Simulation summary

wurtzite gallium mononitride, Pt-for-Ga substitution, q = +2, S = 1/2, approximate Cs symmetry
functional: r²SCAN on HSE06 geometries
summed spin population Σρ(Ga): 0.04 electrons
summed spin population Σρ(N): 0.56 electrons
summed spin population Σρ(Pt): 0.40 electrons

monoclinic indium gallium zinc oxide [P2/m], Li-for-Zn substitution complexed with a W-for-In substitution, row-ordered Ga/Zn, charge state +1, S = 1/2, In site with 6 O neighbors at an average distance of 2.19 Å, approximately C1 symmetry
functional: HSE06
remark: sensitive to the k-mesh
summed spin population Σρ(Ga): 0.01 electrons
summed spin population Σρ(In): 0.03 electrons
summed spin population Σρ(Li): 0.00 electrons
summed spin population Σρ(O): 0.19 electrons
summed spin population Σρ(W): 0.77 electrons
summed spin population Σρ(Zn): 0.00 electrons